Calculated properties

formula; space group; system; theory; result
GeTe3; Pmm2; neutral germanium vacancy (V_Ge), Ge-rich conditions; r2SCAN+rVV10; formation energy -0.04 eV
Mn5Ge3; P63/mcm; -; r²SCAN; "ρ 7.30 g cm⁻³; energy relative to the most stable decomposition products -32 meV per atom; energy of cohesion 3.67 eV per atom; density of states at the Fermi energy 0.41 per eV per atom"
W3Mn2N5; P-6m2; -; r²SCAN; bulk modulus B 279 GPa
Al2CdMgLi2P4; I-4; -; HSE; theoretical bandgap 2.19 eV
Cu9O8(O2); P-1; element: O; r2SCAN, initial state alone; "mean O 1s core-electron binding energy (CEBE) neglecting final-state effects 529.40 eV; range of initial-state O 1s binding energies across sites 1.75 eV"
PtAs2; Pa-3; -; rev-vdW-DF2; net magnetization 0.00 Bohr magnetons per atom
CoMgSi; P4/nmm; -; r²SCAN; "shear modulus of elasticity 66 GPa; Young modulus 166 GPa"
RhIr4Cd2SiB2; P4/mbm; -; r²SCAN; average volume per atom 13.1 Å^3/atom
Cr3Si-type PtV3; -; -; r²SCAN; E_f -0.49 eV per atom
TiAlLaSrO6; F-43m; -; r²SCAN; theoretical bandgap 3.30 eV
ThIn2Br6; C2/c; -; HSE; "theoretical minimum direct energy gap 3.61 eV; theoretical energy gap including spin-orbit interaction 3.50 eV"
ZnHfAs2; I-42d; -; HSE; theoretical bandgap 1.46 eV